Computed values

Crystal, System, Method, Remark, Core-level Si 2p binding-energy shift (relative to the mean line inside the Si without the defect) [eV], Initial-state part of the Si 2p shift (relative to the mean line inside the Si without the defect) [eV], Final-state (screening) part of the Si 2p shift (relative to the mean line inside the Si without the defect) [eV]
SiO₂ on (001) silicon (model 2), "Si atom (bonded to 3 Si at 2.28 to 2.35 Å; 0.0 Å from the defect's centre; 1.2 Å into the Si from the interface) at a Si dangling bond (backed by three Si, a centre of the Pb family) (charge -1; 1.2 Å into the Si from the interface) in a stack", PBEsol ΔSCF on HSE06 geometries, atoms' shifts narrowly missed their lab check; one small model of the interface; the frozen core made Si's shifts 12% too large in test molecules, -1.31, -1.35, 0.04